amorphous InGaZnO4 of low density (4.75 g/cm³), In atom (neighbours O at 2.11, 2.12, 2.15, 2.16 and 2.21 Å; nearest metal Ga at 3.00 Å; 5.48 Å from the defect) at an O vacancy holding one H (charge 0; as H on metal; the missing O was bonded to 2 In and 1 Zn; nearest metals In at 1.6 Å, Zn at 2.4 Å, In at 2.4 Å, Ga at 3.0 Å and In at 3.7 Å) by r²SCAN (remark: not checked against measurements; a learned potential made the glass; it may ionize in a larger cell; this method's Ga and In couplings were 30 to 70% too small in two measured radicals; the isotropic part lacks core polarization; this form is never the stable one in HSE06) → isotropic ¹¹⁵In hyperfine coupling 177 MHz, principal ¹¹⁵In hyperfine value (smallest in size) 173 MHz, principal ¹¹⁵In hyperfine value (middle in size) 174 MHz, principal ¹¹⁵In hyperfine value (largest in size) 184 MHz
ZnS (wurtzite), Cd content 16.7% of cation sites, zero pressure, one Zn$_{40}$Cd$_{8}$S$_{48}$ SQS, single-domain state by r²SCAN+rVV10 → clamped-ion piezoelectric constant e33 -0.71 C/m², internal-strain part of the piezoelectric constant e33 0.99 C/m², clamped-ion elastic constant C33 176 GPa
gaseous SiI3, name: triiodosilyl radical by binary-encounter-Bethe (BEB) theory on G0W0 levels//ωB97X-D3(BJ) (remark: not checked against measurements) → electron-impact ionization rate coefficient (Maxwellian electrons, kT = 2 eV) 1.2e-15 m³/s, electron-impact ionization rate coefficient (Maxwellian electrons, kT = 3 eV) 8.3e-15 m³/s, electron-impact ionization rate coefficient (Maxwellian electrons, kT = 5 eV) 4.5e-14 m³/s, electron-impact ionization rate coefficient (Maxwellian electrons, kT = 10 eV) 1.9e-13 m³/s
tetragonal SnO, substitutional La on the Sn site by DD-RSH-CAM + a hydrogenic model with r²SCAN's band mass (remark: an unsure finite-size correction; less sure for a partly filled d or f shell; the host's gap may be too wide; this method missed its lab check) → transition level above valence band (+1/0) 0.55 eV
c-BN, antisite N on the B sublattice, M$_{tot}$ = 1 μ_B at q = -1, M$_{tot}$ = 0 μ_B at q = -2, metastable state at q = -2 by DD-r²SCAN → mass-weighted displacement ΔQ between the charge states (-1/-2) 0.87 amu^½ Å, largest displacement of an atom between the charge states (-1/-2) 0.13 Å
TS for Hf-O bond breaking by H2O in the Hf(OH)$_{3}$-OHf(OH)$_{3}$ cluster model of HfO$_{2}$, in water, 2 further explicit waters, in pure water, hydrolysis; at this point: Hf-O breaks by ωB97M-V/SMD//B3LYP-D4 → Hf-O Wiberg bond order (bond to the leaving group) 0.06, intrinsic atomic orbital charge on the central Hf 1.78 e, intrinsic atomic orbital charge on the leaving O -0.86 e
CuAu-I ordered InGaAs2 (P-4m2), C on As's site next to interstitial H, In and Ga in alternate (001) planes (the real alloy is mostly random), charge 0, Cs symmetry, local vibrational mode: the 2nd highest of 6, a bend or wag of H across its bond to C by r²SCAN (remark: the structure may be metastable in r2SCAN) → harmonic wavenumber 815 cm-1, harmonic wavenumber (64-site cell, one k-point) 828 cm-1, harmonic wavenumber (¹³C in place of ¹²C at the defect's C) 811 cm-1
SiC (F$\bar{4}$3m), substitutional Nb on the Si site at the Si core of a Lomer dislocation, Burgers vector 1/2⟨110⟩, line along ⟨110⟩, glide plane (001), core structure: 5/7 ring, one defect per 12.3 Å of line by r²SCAN (remark: this method missed its lab check in Si; the crystal between the cell's cores is strongly sheared) → binding energy to the dislocation (positive if they attract, charge +1) 1.51 eV
VN (P$\bar{6}$m2), Fe diffusing by the vacancy mechanism, on the V sublattice, in a pair with one V vacancy by optB86b-vdW on r²SCAN geometries (remark: the same calculation in r2SCAN missed its lab check) → activation energy of diffusion at a fixed vacancy concentration 2.29 eV
diffusion of the pair of substitutional Nb and a vacancy on Al sites along the Σ5 (210)[001] symmetric tilt grain boundary in L12 Al3Sc by r²SCAN (remark: not checked against measurements) → segregation energy from the same defect in bulk Al3Sc (negative if bound) -1.31 eV
clean W(110) + 7.1 H/nm², recoil ejection of H from the surface, PKA: outermost H with 3 H–W bonds to the surface, direction: outward normal, cell: 0.85 nm², temperature: 0 K by r²SCAN molecular dynamics (remark: not checked against measurements) → outward kinetic energy left to the H once it has escaped (estimated after a recoil of 3.254 eV) 0.08 eV, outward kinetic energy left to the H once it has escaped (estimated after a recoil of 4.695 eV) 1.54 eV
gaseous Ir(iPr-amd), name: (N,N'-diisopropylacetamidinato)iridium by binary-encounter-Bethe (BEB) theory on G0W0 levels//ωB97X-D3(BJ) (remark: not checked against measurements) → peak total electron-impact ionization cross section 39.1 Å², electron energy at the peak of the ionization cross section 68 eV
gaseous SeCl(OSiMe3), name: chloro(trimethylsiloxo)selenium by binary-encounter-Bethe (BEB) theory on G0W0 levels//ωB97X-D3(BJ) (remark: not checked against measurements) → electron energy at the peak of the ionization cross section 70 eV
γ-InSe (R3m) with Si on 3.12% of the In sites (5.3×10²⁰ cm⁻³), bulk layered crystal, periodic array of neutral dopants, site beside 3 Se and 1 In (in its layer's upper half, along z), at the undoped r2SCAN+rVV10 lattice, site symmetry 3m, no spin-orbit coupling by HSE06 on r²SCAN+rVV10 geometries (remark: not checked against measurements; another form is close in energy, and other methods may prefer it; the sampled k-points may miss some valleys) → Fermi level above the conduction band edge (undoped host with as many electrons in jellium) 0.820 eV
an O vacancy near the interface of Si4O5N2 on Si(001), 4.7 Å into the amorphous Si4O5N2 from interface 1 by HSE06 (remark: one site in one model; shallow levels aren't counted; the defect moves or rebonds away from this site; its rebonding leaves an atom further out short of a bond) → stable charge with the Fermi level at the VBM of Si 1 e, stable charge with the Fermi level at the CBM of Si 0.00 e
hydrogen-terminated silicon (100)-(2×1) with one hydrogen atom at each end of every dimer, band of the bend of SiH bonded to three Si (2 modes per cell) at the reacting site before the step Si-H* + B2H6 → Si-B2H5* + H2, cell covering 1.2 square nanometres by rev-vdW-DF2 (remark: not checked against measurements) → infrared intensity (per cell, field normal to the surface) 0.2 km/mol
α-cristobalite SiO$_{2}$(101) surface with 4.9 single silanol groups/nm², reaction Zr-O-H* + ZrCl4 → Zr-O-ZrCl3* + HCl (next cycle's ligand exchange; following O-H* + ZrCl4 → O-ZrCl3* + HCl and then O-ZrCl3* + H2O → O-ZrCl2(OH)* + HCl and then O-ZrCl2(OH)* + H2O → O-ZrCl(OH)2* + HCl and then O-ZrCl(OH)2* + H2O → O-Zr(OH)3* + HCl; the grafted Zr is bonded to one O and one OH of the surface), calculated in a cell of 1.63 square nanometers by transition-state theory on rev-vdW-DF2//r²SCAN+rVV10 (remark: r2SCAN+rVV10 missed its lab check on barriers; a lower path may exist; the products lie above the transition state) → log10 of the rate constant of crossing the barrier in s⁻¹ (from the adsorbed state, 100 °C) 0.4, log10 of the rate constant of crossing the barrier in s⁻¹ (from the adsorbed state, 200 °C) 3.0, log10 of the rate constant of crossing the barrier in s⁻¹ (from the adsorbed state, 300 °C) 4.7, log10 of the rate constant of crossing the barrier in s⁻¹ (from the adsorbed state, 400 °C) 5.9
inward diffusion of H at the Si-terminated hexagonal MoSi2(10-11) surface, the most weakly bound atom of an adsorbed layer of 9.8 H atoms/nm² (7 per cell), with the others left on the surface, from its most stable site on the surface to that up to 2.15 Å deep, no tunneling by r²SCAN+rVV10 + harmonic transition-state theory on rescaled rev-vdW-DF2 geometries and vibrations (remark: not checked against measurements) → log10 of the rate constant in s⁻¹ (200 °C) -1.5, log10 of the rate constant in s⁻¹ (300 °C) 1.0, log10 of the rate constant in s⁻¹ (400 °C) 2.8
bromellite (BeO), substitutional Nb on the Be site by HSE06 → zero phonon line (electron capture at charge +2) 5.91 eV, relaxation energy (electron capture at charge +2) 1.17 eV, mean phonon energy (electron capture at charge +2) 108 meV, lower bound on the Huang Rhys factor (electron capture at charge +2) 10.8, classical barrier to nonradiative capture (electron capture at charge +2) 4.83 eV, emission peak if radiative (electron capture at charge +2) 4.74 eV
reaction Hf(CH2)(CH3)Cp2* → Hf(CH3)Cp2* + CH2* on Si-terminated HfSi(210) (axes b < c < a) by rev-vdW-DF2 (remark: this method puts whole depositions too far uphill) → reaction energy (each species adsorbed separately) -0.09 eV
monoclinic ZrO$_{2}$ (P2$_{1}$/c), complex formed by substitutional F on the O site and substitutional Hf on the Zr site, charge 0, spin 1/2, on the O site with 3 Zr at a mean 2.09 Å, about C1 symmetry, nucleus: Zr with 7 O at 2.04 to 2.28 Å, 3.37 Å from the atom with the most spin by HSE06 (remark: hardly checked against measurements for such a metal; much of the isotropic part may be the PAW potential's error; the isotropic part is numerically unsure by about 3 MHz; the orbital term is left out, and may be large; the isotropic part lacks core polarization) → principal ⁹¹Zr hyperfine value (smallest in size) 7.30 MHz, principal ⁹¹Zr hyperfine value (middle in size) 10.0 MHz, principal ⁹¹Zr hyperfine value (largest in size) 12.3 MHz
cubic Y$_{2}$O$_{3}$, complex formed by substitutional Zr on the Y site and a vacancy on the Y sublattice, charge -1, spin 1/2, on the Y site with 6 O at a mean 2.28 Å and the Y site with 6 O at a mean 2.28 Å, about C1 symmetry, nucleus: Y with 6 O at 2.11 to 2.40 Å, 2.4 Å from the atom with the most spin by r²SCAN on HSE06 geometries (remark: this charge is never the stable one; the isotropic part lacks core polarization) → isotropic ⁸⁹Y hyperfine coupling a 5.48 MHz, axial ⁸⁹Y hyperfine coupling b (A∥ = a + 2b) -0.90 MHz
Al$_{7}$BN$_{8}$ (Cm), Si interstitial defect, chemically ordered alloy by HSE06 (remark: a lower state may be missing; this method missed its lab check) → lowest stable charge -2 e
gas-phase dissociative ionization e⁻ + CoCp(CO)(OH2) → Co(CO)(OH2) + Cp⁺ + 2 e⁻ by B2GP-PLYP-D3(BJ)//ωB97X-D3(BJ) (remark: not checked against measurements; a ground state's spin is unsure; spin-contaminated; an electronic state is unsure) → thermochemical threshold energy at 0 K 11.28 eV